DFT results

According to DFT-HSE06, a silicon dopant on a gallium site (site 5 of 6) in As2 Ga6 N1 P3 in No. 6 (1 out of 12) has a calculated gap between the highest occupied and lowest unoccupied levels of 0.000 eV. At the r2SCAN0 level, Al1 O6 Sc2 V1 in No. 146 shows a calculated largest eigenvalue gap in the neighborhood of the Fermi level of 4.407 eV, a calculated gap between the highest occupied and lowest unoccupied levels of 4.407 eV and a highest spin moment of any atom of 1.640 μ_B. According to DFT-HSE06, La2 O6 Sn1 Sr1(001) in No. 14 (12.0 Å thick film) has a calculated direct band gap of 3.414 eV. According to DFT-PBEsol, Hg1 Pb2 Se3 Sn1 Te1 in No. 6 has a formation enthalpy of -0.36 eV/atom. At the DFT-HSE06 level, the (100) surface of ScAlGe in C2/m (12.3 Å film) shows an electronic DOS in a window of about ±0.2 eV centered on the Fermi energy of 0.433 states/eV per atom. According to r2SCAN+rVV10, a silicon dopant on a phosphorus site in ordered chalcopyrite zinc tin phosphide (1 out of 16) (remark: doubtful) has a net μ_spin per cell of 0.186 μ_B and a highest spin moment of any atom of 0.047 μ_B. At the DFT-HSE06 level, Au1 Ba2 O4(001) in No. 139 (6.4 Å thick film) shows a calculated bandgap of 0.00 eV. At the EAM (force field) level, Al3 Ni1 Ta2 in No. 194 (remark: doubtful: it relaxed to a cell whose proportions differ from the given one's by over 8%) shows a cell volume per atom of 16.0 Å^3/atom. At the rVV10 level, Cl1 Er1 S1 in No. 59 shows an a-axis lattice constant of 4.022 Å, a length of lattice vector b of 5.348 Å, a length of lattice vector c of 7.312 Å, a mass density of 4.958 g cm⁻³, a mean NN distance of 2.680 Å and a mean interlayer distance of 7.312 Å. At the TASK level, an ultrathin sheet of Cl1 Sb1 Te1 in No. 156 (2-layer) shows a calculated bandgap of 0.93 eV. According to MS-B86bl, AlIn8As9 in Cm (middle pair) (remark: doubtful: it includes the strain energy of another functional's geometry) has a pair association energy (negative favors association) of -0.066 eV. At the DFT-PBEsol level, Ho1 Pd2 Si2(100) in No. 139 (4.1 Å thick film) shows a mean NN distance of 2.475 Å, a film thickness (nucleus to nucleus) of 2.373 Å and a min. internuclear distance of 2.373 Å. According to rev-vdW-DF2, a neutral vacant platinum site (site 2 of 4) in Pt8 Sr3 Zn1 in No. 8 (36-atom supercell) has an electronic DOS in a window of about ±0.4 eV centered on the Fermi energy of 0.510 states/eV per atom. According to DFT-r2SCAN, an indium dopant on a gallium site in Ga2 Se2 Te1 in No. 109 (1 out of 12) has an a-axis lattice constant of 7.381 Å, a length of lattice vector c of 10.89 Å, an average distance from the impurity site to the 4 nearest atoms of 2.657 Å and a per-atom volume change ΔV/V_0 of 1.636 %. According to r2SCAN+D3(BJ), the (110) facet of CdPo (cadmium polonide) in No. 216 (14.2 Å thick film) (remark: doubtful: it includes the strain energy of another functional's geometry) has a γ_surf of 0.30 J/m². At the DFT-HSE06 level, Pd substituting for Ni in HNiOF in R3m (1 in 7) (remark: doubtful: the run may have ended in a false, metastable or unconverged electronic or spin state) shows a calculated largest eigenvalue gap in the neighborhood of the Fermi level of 3.681 eV, a calculated gap between the highest occupied and lowest unoccupied levels of 3.681 eV and a net μ_spin per cell of 10 μ_B. According to vdW-DF-cx, Ir substituting for Co in CoSi4 in P3121 (1 in 6) (remark: doubtful: it includes the strain energy of another functional's geometry) has a ΔE_sub of -0.31 eV. At the DFT-r2SCAN level, a cadmium dopant on a gold site in Au1 In1 Ni1 Rh1 in No. 216 (1 out of 8) shows an electronic DOS in a window of about ±0.4 eV centered on the Fermi energy of 0.528 states/eV per atom. At the DFT-r2SCAN level, a phosphorus dopant on an antimony site (6-fold site) in Pd6 Sb4 Y1 in No. 187 (1 out of 12) shows a ΔE_sub of -0.23 eV. At the r2SCAN+D4 level, Cd1 Se1 Te2 Zn2(100) in No. 119 (10.7 Å thick film) shows an E_vac − E_CBM of 3.69 eV. According to MACE-MPA-0 (machine-learned potential), a neutral vacant sulfur site (site 2 of 5) in Hf2 S10 Ta1 Zr2 in No. 164 (45-atom cell, μ_i = μ_i(pure element)) (remark: doubtful: it includes the strain energy of another functional's geometry) has a defect formation enthalpy ΔH_f of 2.27 eV. At the PBEsol+SOC level, La2W2O9 in P-1 shows a calculated largest eigenvalue gap in the neighborhood of the Fermi level of 2.991 eV and a calculated gap between the highest occupied and lowest unoccupied levels of 2.991 eV. According to r2SCAN+D3(BJ), Hf2Zr2SnS10 in C2/m has a formation enthalpy of -1.61 eV/atom. According to DFT-HSE06, Cu6 Ge1 Zn5 in No. 10 has an electronic DOS in a window of about ±0.4 eV centered on the Fermi energy of 0.200 states/eV per atom. At the r2SCAN+rVV10 level, an iodine dopant on a selenium site (site 2 of 3) in alpha-arsenic(III) selenide (1 out of 24) shows a net μ_spin per cell of 1 μ_B and a highest spin moment of any atom of 0.331 μ_B. According to DFT-r2SCAN, Cu substituting for Zn in LiNbO3-type ZnTiO3 in R3c (1 in 8) has a ΔE_sub of 2.16 eV. According to PET-OMat-S (machine-learned potential), a neutral Fe vacancy in Fe2Co5Si in Pbam (32-atom cell, from the pure elements) has a defect formation enthalpy ΔH_f of 2.02 eV. According to DFT-r2SCAN, the (001) facet of KNO2 (potassium nitrite) in No. 14 (6.7 Å thick film) has a VBM depth below vacuum of 5.47 eV. At the DFT-PBEsol level, a barium dopant on a potassium site in Cl2 F2 K1 Ti1 in No. 123 (1 out of 4) shows an electronic DOS in a window of about ±0.4 eV centered on the Fermi energy of 0.379 states/eV per atom, a spin polarization near the Fermi level of 98.25 %, a net μ_spin per cell of 5 μ_B and a highest spin moment of any atom of 0.915 μ_B. According to RS-DDH, elpasolite K2NaCrF6 has a calculated largest eigenvalue gap in the neighborhood of the Fermi level of 9.110 eV, a calculated gap between the highest occupied and lowest unoccupied levels of 9.110 eV and a highest spin moment of any atom of 2.588 μ_B. At the r2SCAN+D3(BJ) level, C1 Ge1 Si1 in No. 119 shows a cell volume per atom of 13.8 Å^3/atom. At the DFT-r2SCAN level, the (110) surface of SrMg3La2 in P4/mmm (11.3 Å film) (remark: doubtful) shows an electronic DOS in a window of about ±0.2 eV centered on the Fermi energy of 1.026 states/eV per atom.